DFT results

Sr2FeGeO6 in Fm-3m
functional: r²SCAN+U
EFG Vzz (Sr): 0.00 ×10²¹ V/m²
EFG Vzz (Fe): 0.00 ×10²¹ V/m²
EFG Vzz (Ge): 0.00 ×10²¹ V/m²
EFG Vzz (O): 12.4 ×10²¹ V/m²
η of the EFG at O: 0.00
modulus of the oxygen nuclear quadrupole coupling e²Qq/h: 7.71 MHz

BiInTa₂O₈ (bismuth indium tantalum oxide) in P-1
functional: r2SCAN
EFG Vzz (Bi): -21.5 ×10²¹ V/m²
η of the EFG at Bi: 0.95
modulus of the bismuth nuclear quadrupole coupling e²Qq/h: 219 MHz
max. NQR freq. (Bi): 33.8 MHz
EFG Vzz (In): 6.13 ×10²¹ V/m²
η of the EFG at In: 0.95